Calculated properties

formula	symmetry	case	method	result
WTiCN	P-3m1	-1.5% biaxial strain in the (0001) plane	PBEsol	density of states at the Fermi level 0.672 states/eV per atom; energy relative to the unstrained cell 7.682 meV/atom; mean in-plane stress, positive in tension -8.445 GPa
CoFePd2	P4/mmm	-	r2SCAN	density of states at the Fermi level 0.448 states/eV per atom; mean Fermi velocity 5.454 10⁵ m/s; spin polarisation near the Fermi level -44.16 %; largest spin moment on one atom 3.376 μB